Within PBEsol, a perfect crystal of hcp Ru (smallest cell, too small to slip, elongated along the normal to (21-30) at 0 K without lateral cell relaxation or shear, tensile stress counted positive) is found to have a normal stress under 0% tensile strain of 0.1 GPa, a normal stress under 3% tensile strain of 16.7 GPa, a normal stress under 6% tensile strain of 28.8 GPa, a normal stress under 9% tensile strain of 37.3 GPa, a normal stress under 12% tensile strain of 43.0 GPa and a normal stress under 15% tensile strain of 46.4 GPa.